First-principles data

## orthorhombic Ti2NbAl3 (No. 65)
DFT (r2SCAN) results
quadrupole coupling size (Nb): 32.3 MHz
highest NQR line (Nb): 5.37 MHz

## monoclinic NiRuPt6 (No. 12)
DFT (r2SCAN) results
quadrupole coupling size (Ru): 25.6 MHz
highest NQR line (Ru): 7.63 MHz

## monoclinic Li2CrCl4 (No. 12)
r²SCAN+U results
quadrupole coupling size (Cr): 22.7 MHz
highest NQR line (Cr): 11.4 MHz

## tetragonal ScZr2AgN (No. 123)
DFT (r2SCAN) results
quadrupole coupling size (Zr): 63.6 MHz
highest NQR line (Zr): 18.9 MHz
field gradient Vzz (Ag): -1.60 ×10²¹ V/m²
field gradient's asymmetry (Ag): 0.00
field gradient Vzz (N): 0.60 ×10²¹ V/m²
field gradient's asymmetry (N): 0.00

## ZnNiP4O12 (C2/c)
r²SCAN+U results
quadrupole coupling size (Ni): 9.06 MHz
highest NQR line (Ni): 4.59 MHz

## Cs2LiNp2S6 (C2/m)
r²SCAN+rVV10 results
quadrupole coupling size (Li): 0.033 MHz
highest NQR line (Li): 0.017 MHz

## orthorhombic BiAlO3 (No. 54)
DFT (r2SCAN) results
quadrupole coupling size (Al): 4.93 MHz
highest NQR line (Al): 1.47 MHz

## tetragonal Sc2Pt2In (No. 127)
DFT (r2SCAN) results
quadrupole coupling size (In): 200 MHz
highest NQR line (In): 33.3 MHz

## orthorhombic ZrTiNi (No. 62)
DFT (r2SCAN) results
quadrupole coupling size (Ti): 6.40 MHz
highest NQR line (Ti): 1.26 MHz
field gradient Vzz (Ni): 1.62 ×10²¹ V/m²
field gradient's asymmetry (Ni): 0.96
quadrupole coupling size (Ni): 6.35 MHz
highest NQR line (Ni): 3.63 MHz

## hexagonal Y3MnIn3Ge2 (No. 189)
DFT (r2SCAN) results
quadrupole coupling size (Ge): 46.1 MHz
highest NQR line (Ge): 7.68 MHz

## tetragonal RuOF (No. 92)
DFT (r2SCAN) results
quadrupole coupling size (O): 2.41 MHz
highest NQR line (O): 0.662 MHz
field gradient Vzz (F): -12.8 ×10²¹ V/m²
field gradient's asymmetry (F): 0.17

## Rb3NaCo2Cl8 (P-3m1)
r²SCAN+U+rVV10 results
quadrupole coupling size (Co): 8.67 MHz
highest NQR line (Co): 1.86 MHz

## monoclinic CsTh2(PO4)3 (No. 15)
DFT (r2SCAN) results
quadrupole coupling size (Th): 1703 MHz
highest NQR line (Th): 510 MHz

## CoTiNbO6 (P42nm)
r²SCAN+U results
quadrupole coupling size (Ti): 11.3 MHz
highest NQR line (Ti): 2.19 MHz
field gradient Vzz (Nb): -5.54 ×10²¹ V/m²
field gradient's asymmetry (Nb): 0.42
quadrupole coupling size (Nb): 42.8 MHz
highest NQR line (Nb): 7.04 MHz

## tetragonal Fe6CoGe (No. 123)
DFT (r2SCAN) results
quadrupole coupling size (Ge): 3.24 MHz
highest NQR line (Ge): 0.540 MHz

## tetragonal FeRhPdPt (No. 119)
DFT (r2SCAN) results
quadrupole coupling size (Pd): 23.9 MHz
highest NQR line (Pd): 7.17 MHz